According to r2SCAN meta-GGA, KCaBiF6 in P-6 has a mean net atomic charge of K from Bader analysis of 0.89 e, a mean net atomic charge of Ca from Bader analysis of 1.71 e, a mean net atomic charge of Bi from Bader analysis of 2.26 e and a mean net atomic charge of F from Bader analysis of -0.81 e. At the r2SCAN meta-GGA level, ScNiIn5 in P4/mmm shows a mean net atomic charge of Sc from Bader analysis of 1.39 e, a mean net atomic charge of Ni from Bader analysis of -0.50 e and a mean net atomic charge of In from Bader analysis of -0.18 e. At the r2SCAN+U level, Cu2AsPO7 in Cm shows a mean net atomic charge of Cu from Bader analysis of 1.34 e, a mean net atomic charge of As from Bader analysis of 2.90 e, a mean net atomic charge of P from Bader analysis of 3.89 e and a mean net atomic charge of O from Bader analysis of -1.35 e. At the r2SCAN meta-GGA level, HfMnGa2 in P4/mmm shows a mean net atomic charge of Hf from Bader analysis of 1.22 e, a mean net atomic charge of Mn from Bader analysis of 0.12 e and a mean net atomic charge of Ga from Bader analysis of -0.67 e. According to r2SCAN+rVV10, ordered SiTe1.5S0.5 in Cm has a mean net atomic charge of Si from Bader analysis of 1.36 e, a mean net atomic charge of Te from Bader analysis of -0.46 e and a mean net atomic charge of S from Bader analysis of -1.34 e. At the r2SCAN meta-GGA level, K6O(SO4)2 in Fm-3m shows a mean net atomic charge of K from Bader analysis of 0.85 e, a mean net atomic charge of S from Bader analysis of 4.05 e and a mean net atomic charge of O from Bader analysis of -1.46 e. According to r2SCAN meta-GGA, BaWO3(SeO3) in P2_1/c has a mean net atomic charge of Ba from Bader analysis of 1.71 e, a mean net atomic charge of W from Bader analysis of 3.02 e, a mean net atomic charge of Se from Bader analysis of 2.11 e and a mean net atomic charge of O from Bader analysis of -1.14 e. According to r2SCAN meta-GGA, CaMnOS in Pnma has a mean net atomic charge of Ca from Bader analysis of 1.55 e, a mean net atomic charge of Mn from Bader analysis of 1.29 e, a mean net atomic charge of O from Bader analysis of -1.42 e and a mean net atomic charge of S from Bader analysis of -1.42 e. According to r2SCAN meta-GGA, Sc2NbCo5B2 in P4/mbm has a mean net atomic charge of Sc from Bader analysis of 1.56 e, a mean net atomic charge of Nb from Bader analysis of 0.92 e, a mean net atomic charge of Co from Bader analysis of -0.58 e and a mean net atomic charge of B from Bader analysis of -0.59 e. At the r2SCAN meta-GGA level, YCr2Mn10 in Cmcm shows a mean net atomic charge of Y from Bader analysis of 1.64 e, a mean net atomic charge of Cr from Bader analysis of -0.11 e and a mean net atomic charge of Mn from Bader analysis of -0.14 e. According to r2SCAN meta-GGA, InSn in P4/mmm has a mean net atomic charge of In from Bader analysis of 0.08 e and a mean net atomic charge of Sn from Bader analysis of -0.08 e. According to r2SCAN+rVV10, Cs3Sr2UTe6 in C2/m has a mean net atomic charge of Cs from Bader analysis of 0.76 e, a mean net atomic charge of Sr from Bader analysis of 1.48 e, a mean net atomic charge of U from Bader analysis of 1.81 e and a mean net atomic charge of Te from Bader analysis of -1.17 e.